DFT results

Task: estimate the HSE06 result for the (010) surface of Ga2Al3As5 (gallium aluminum arsenide) (space group Cm, monoclinic) (6.0 Å thick film).
Answer: mean distance to the nearest neighbour 2.442 Å, distance between the film's outermost nuclei 4.482 Å and shortest distance between two atoms 2.425 Å